DFT results

Compound & Space group & System & Method & Result \\
\hline
zincblende indium(III) phosphide & F-43m, No. 216 & H interstitial next to a Se-for-P substitution & r²SCAN & E(2+/0) - E_VBM 0.55 eV \\
CuPt2S4 & P2/m, No. 10 & Cu-site vacancy & r²SCAN with HSE06 band edges & E(0/1−) - E_VBM 0.03 eV; E_CBM - E(0/1−) 0.87 eV \\